Computed values

compound, space group, case, method, mean transverse strain [%]
ordered Al₀.₅In₀.₅GaS₃, "R3, #146", uniaxial strain ε = -1.5% along [11-20], DFT-LDA, 0.506